With GFN1-xTB (tight binding), we obtain for cubic ordered Sn0.625Si0.375 in P-43m a frequency of the lowest Γ-point optical mode (negative values denote imaginary frequencies) of -25.48 1/cm.
With revPBE0, we obtain for TlMgRhI6 in P312 (remark: without LO-TO splitting) a maximum zone-center phonon frequency (no LO-TO splitting) of 214 1/cm.